[r2SCAN shifted to the HSE06 gap + spin-orbit coupling] BiInS2Se (P21/m): calculated absorption edge offset above Eg = 0.08 eV, lowest photon energy with direct absorption coefficient α_dir ≥ 10 μm⁻¹ = 1.90 eV, direct contribution to the absorption coefficient at 589 nm = 21 per μm, ideal solar cell efficiency for a 0.5 μm thick absorber with direct absorption only = 29.3 %
[r2SCAN shifted to the HSE06 gap] AgCuS3Zr (Pnma): calculated absorption edge offset above Eg = 0.32 eV, lowest photon energy with direct absorption coefficient α_dir ≥ 10 μm⁻¹ = 2.35 eV, direct contribution to the absorption coefficient at 589 nm = 6.6 per μm, ideal solar cell efficiency for a 0.5 μm thick absorber with direct absorption only = 24.6 %